Task: estimate the DFT-PBEsol result for BaPbHf2O6 in Imm2.
Answer: electron effective mass 0.40 m_0

Task: estimate the DFT-PBEsol result for a (100) slab of RhPd₄Ni₄ (~8 Å thick, indexed on the ordered crystal's axes, outermost Ni replaced by Pt).
Answer: WF 5.27 eV

Q: What does DFT-PBEsol give for neutral V(Ta) (site 1 of 2) in HfTa₂NbC₄ in Pmm2, no. 25 (32-atom cell, chemical potentials of the pure elements) (remark: doubtful)?
A: The E_form is 5.50 eV.

Q: What does hybrid DFT (HSE06) give for Pb₃Sn₂SeTe₄ in I4/mmm, no. 139?
A: The volume is 32.6 Å³/atom.

Task: estimate the DFT-PBEsol result for LiUO₃ in R3c, no. 161.
Answer: unit-cell parameter a 5.412 Å, c-axis length 14.88 Å, theoretical density 7.735 g/cm^3, mean nearest-neighbour distance 2.000 Å and shortest interatomic distance 1.964 Å

Task: estimate the vdW-DF2 result for Pt₄NiCuAl₉ in Cm, no. 8.
Answer: near-Fermi-level density of states (DOS, window half-width ≈ 0.4 eV) 0.465 states/eV per atom

Task: estimate the r2SCAN+SOC result for Y(Pt) in platinum in I4/mmm, no. 139 (substitution level 1/36).
Answer: near-Fermi-level density of states (DOS, window half-width ≈ 0.4 eV) 1.268 states/eV per atom

Task: estimate the r2SCAN+rVV10 result for In substituting for Mg in MgZn3Ga2 in Immm (1 in 6) (remark: doubtful: it includes the strain energy of another functional's geometry).
Answer: substitutional energy 1.03 eV

Task: estimate the DFT-PBEsol result for Ti₂CO in I4₁/amd, no. 141.
Answer: near-Fermi-level density of states (DOS, window half-width ≈ 0.4 eV) 0.381 states/eV per atom

Task: estimate the WC result for neutral Fᵢ in Li₃TaSSe₃ in R3m, no. 160 (32-atom simulation cell) (remark: doubtful: the run may have ended in a false, metastable or unconverged electronic or spin state).
Answer: calculated widest DOS gap near the Fermi level EF 2.521 eV and calculated occupied-unoccupied gap 0.000 eV

Q: What does hybrid DFT (HSE06) give for PtPdTe₂Se₂ in Pc, no. 7?
A: The calculated energy gap is 0.00 eV.

Q: What does HISS give for MgLuNO in P4/mmm, no. 123?
A: The calculated energy gap is 2.66 eV.